- Ni4TaNb3Sb4O24 (No. 3): r2SCAN+U modulus of elasticity in shear 96 GPa, modulus of elasticity in tension 249 GPa
- Zr2Nb3Cd5 (No. 38): r2SCAN formation energy per atom 0.00 eV per atom
- MgBeMn2Ga3AlMo3O16 (No. 156): HSE06 max. atomic moment 4.14 Bohr magnetons, μ0M 0.00 T, energy of the lowest non-ferromagnetic order relative to the ferromagnetic state -9 meV per magnetic atom
- Au5Pb (No. 191): PBEsol modulus of elasticity in shear 25 GPa, modulus of elasticity in tension 70 GPa
- (11-23) LiCa2Pd3 surface (No. 166): r2SCAN E_vac − EF 3.25 eV
- (10-17) Ba6Y2CoTa3O18 surface (No. 148), without spin polarization: r2SCAN+rVV10 surface energy 1.34 J/m2
- CaTiSiO5 (No. 15): HSE06 net magnetic moment μ 0.00 μB per atom
- Zr2CuSb3 (No. 11): r2SCAN formation energy per atom -0.53 eV per atom
- CoFeVO4 (No. 76): r2SCAN+U spin-phonon shift Δωs-ph at q = 0 38 cm⁻¹, minimum zone-centre optical phonon frequency over the two magnetic orderings 123 cm⁻¹
- BaSrMgMoO6 (No. 216): PBEsol theoretical minimum vertical gap between the valence and conduction bands 2.20 eV
- AuIrS2 (No. 166): r2SCAN bulk modulus 130 GPa
- LiPbZrVO6 (No. 146): r2SCAN r2SCAN-calculated ε_inf 6.08
- (001) Mg2AsI6Br surface (No. 2): r2SCAN surface energy 0.02 J/m2
- Mn3Ta2O8 (C2/c): r2SCAN+U net magnetic moment μ 0.00 μB per atom
- CsScO(CO3) (No. 189): HSE06 theoretical bandgap 5.22 eV
- Au3Sn2Si3P6 (No. 217): r2SCAN+rVV10 net magnetic moment μ 0.00 μB per atom
- π-YBO3: HSE06 net magnetic moment μ 0.00 μB per atom
- (10-12) Sc2Nb2SnC3 surface (No. 194): PBEsol surface energy 1.97 J/m2
- SrCa3Sb4 (P-62m): r2SCAN volume per atom 34.0 Å³/atom
- CuAl4O8H3 (No. 166): r2SCAN volume per atom 8.2 Å³/atom
- Hf2TiN2 (No. 12): r2SCAN bulk modulus 218 GPa
- (001) SrGd2O4 surface (No. 62): r2SCAN surface energy 0.90 J/m2
- KSnS2 (No. 166): r2SCAN modulus of elasticity in shear 16 GPa, modulus of elasticity in tension 43 GPa
- Al25Si4 (No. 217): r2SCAN net magnetic moment μ 0.00 μB per atom
- Sc3Pd2Au4 (No. 139), spin-orbit: if heavy: the Boltzmann equation for a metal (r2SCAN, scaled by Ziman's formula, with PBEsol's spin-orbit correction) phonon-limited resistivity at 77 K from the Ziman formula (r2SCAN, including any spin-orbit correction) 3.17 μΩ-cm
- Ca4Al3CrSiBO14 (P1): r2SCAN+U volume per atom 12.1 Å³/atom
- Hg2PoTe (No. 122): r2SCAN+rVV10 net magnetic moment μ 0.00 μB per atom
- Mg2BN2Cl (No. 166), temperature: 300: HSE06 c-axis lattice thermal conductivity at 300 K from the Boltzmann transport equation with HSE06 4.98 W/m·K
- MnPdO4 (No. 13): r2SCAN+U bulk modulus 222 GPa
- Cu2HgO2 (No. 92): HSE06 net magnetic moment μ 0.00 μB per atom
- HfCoAs (No. 216): r2SCAN bulk modulus 171 GPa
- (110) LaBiS surface (No. 129): r2SCAN E_vac − EF 3.38 eV